Calculated properties

Sc$_2$BiSe (R-3m) / PBEsol / DOS near E$_F$ (about ±0.4 eV): 0.498 states/eV per atom
MgCd3Se4 (P3m1), neutral Cd vacancy (site 3 of 3), 32-atom cell, from the pure elements / mBEEF (remark: doubtful: it includes the strain energy of another functional's geometry) / formation energy: 3.93 eV
Na$_2$ZnCuF$_6$ (Amm2) / r²SCAN / maximum site-projected spin moment: 0.805 Bohr magnetons
(100)-oriented Pd$_6$Au$_2$Ag surface (C2/m), d$_{slab}$ = 8.4 Å / PBEsol / DOS near E$_F$ (about ±0.2 eV): 1.474 states/eV per atom